DFT results

When Zr4O6(OH)4·H2O (C2/c) is calculated with HSE06, the calculated least direct gap is 5.51 eV. When NiIn3 (P-3m1, #164) is calculated with r2SCAN, the bulk modulus is 69 GPa. When Be7H4Te5 (P1, #1) is calculated with G0W0 with spin-orbit coupling, the calculated band gap is 3.20 eV. When Mn4CoBi4 (C2/m, #12) is calculated with r2SCAN, the largest atomic moment is 3.92 μB, the magnetisation is 0.96 T, the size of the spin polarisation at Fermi level is 15 % and the lead of parallel spins over the best other order is 16.6 meV per magnetic atom. When the molybdenum ditelluride (0001) surface (P6_3/mmc, #194) (against: TiO2) is calculated with band alignment (HSE06, as a correction to r²SCAN+rVV10), the barrier for electrons from rutile TiO2 by HSE06 at the most stable face is 0.99 eV, the barrier for holes from rutile TiO2 by HSE06 is -3.50 eV and the limiting barrier from rutile TiO2 by HSE06 is -3.50 eV. We ran r2SCAN on Ti6ON2 (P-31m, #162) and found that its bulk modulus is 193 GPa. When Zr3NiSi3 (Cmcm, #63) is calculated with r2SCAN, the volume is 16.4 Å³ per atom. We ran r2SCAN on TaNiPt (Ama2, #40) and found that its magnetic moment is 0.00 μB per atom. We ran r2SCAN on Ca3UO6 (P21/c) and found that its magnetic moment is 0.00 μB per atom. We ran HSE06 on Lu2Mg3O6 (C2/m, #12) and found that its calculated least direct gap is 5.84 eV. We ran r²SCAN+rVV10 on the bismuth diselenide (10-11) surface (P-3m1, #164) and found that its work function is 3.87 eV. We ran HSE06 on ordered Ac2Te0.5S2.5 (Cc, #9) and found that its calculated least direct gap is 2.88 eV. We ran r2SCAN on HfCoAs (F-43m, #216) and found that its formation energy is -0.82 eV per atom. We ran r2SCAN on Pt4Al (I4/m, #87) and found that its bulk modulus is 244 GPa. We ran r2SCAN on the TiNbAl2 (111) surface (Amm2, #38) and found that its surface energy is 1.94 J/m². When La2MoO6 (I41/acd) is calculated with r²SCAN+U, the shear modulus is 48 GPa and the Young's modulus is 125 GPa.